(010) Ca2PtAu surface (space group Amm2), 5.8 Å thick layer | rev-vdW-DF2 | DOS within ~0.2 eV of E_F 0.457 states/eV per atom
(100) U2Ru2Sn surface (space group P4/mbm), 3.7 Å thick layer | PBEsol+SOC | DOS within ~0.2 eV of E_F 3.089 states/eV per atom
Ca2Pd4InSn, slab model of the (10-10) surface, thickness ~8 Å, Mg replacing the outermost Ca atoms | HSE12s | DOS within ~0.2 eV of E_F 0.366 states/eV per atom
HfZrAg2, slab model of the (110) surface, thickness ~7 Å, Lu replacing the outermost Zr atoms | DFT-HSE06 | DOS within ~0.2 eV of E_F 0.658 states/eV per atom
(110) PdNiIn2 surface (space group Fm-3m), 6.8 Å thick layer | DFT-PBEsol | DOS within ~0.2 eV of E_F 0.597 states/eV per atom
(110) Ta2MnFe surface (space group Fm-3m), 4.3 Å thick layer | DFT-PBEsol | DOS within ~0.2 eV of E_F 1.150 states/eV per atom | highest spin moment of any atom 0.000 μB | spin polarization near the Fermi level -27.26 %
(100) Ag8In surface (space group I4/mmm), 8.7 Å thick layer | DFT-r2SCAN | DOS within ~0.2 eV of E_F 0.311 states/eV per atom
Sr2SnSb2 (space group P4/mbm), (100) surface, 4.1 Å film | MS-B86bl | DOS within ~0.2 eV of E_F 1.281 states/eV per atom